Simulation summary

| Crystal | Case | Theory | Remark | Result |
|---|---|---|---|---|
| missing O atom with Cl added, near the boundary of amorphous HfO2 on amorphous SiO2 | 1.2 Å into the amorphous HfO2 from interface 1 | r²SCAN | one site in one model; not checked against measurements | binding energy of Cl relative to a free Cl atom (positive if bound), charge state 0 before and after binding 3.94 eV; Cl binding energy with EF at the conduction band edge of a-HfO2 (free-atom reference, positive = bound) 4.47 eV |
| gas-phase abstraction Si(CH3)3(N(CH3)2) + F → Si(CH3)3(N(CH2)(CH3)) + HF | - | ωB97X-D3(BJ) | - | length of the reacting C–H bond in the first reactant 1.10 angstrom; Mayer bond order of the reacting C-H bond in the first reactant 0.96; q_Hirshfeld(C) at the reaction site in the first reactant -0.07 e |